Computed values

| Formula | Symmetry | Method | Remark | Energy relative to the composition-weighted average of NiTeBr and AlTeBr in their C2/m forms [meV/atom] |
|---|---|---|---|---|
| AlBr4Ni3Te4 | P1 | SevenNet-l3i5 (machine-learned potential) | doubtful: it includes the strain energy of another functional's geometry | 30.95 |